Computed values

At the DD-r2SCANH with spin-orbit coupling level, RbNbO3 in R3m shows a DD-r²SCANH direct–fundamental gap difference E_g,dir − E_g of 0.80 eV.

According to DD-r2SCANH with spin-orbit coupling, the barium magnesium zinc antimonide BaMgZnSb2 in No. 156 has a DD-r²SCANH direct–fundamental gap difference E_g,dir − E_g of 0.00 eV.

According to DD-r2SCANH with spin-orbit coupling, Na2ZnSiSe4 in No. 121 has a DD-r²SCANH direct–fundamental gap difference E_g,dir − E_g of 0.00 eV.

According to DD-r2SCANH with spin-orbit coupling, BaTiO(TeO3)2 in No. 40 has a DD-r²SCANH direct–fundamental gap difference E_g,dir − E_g of 0.13 eV.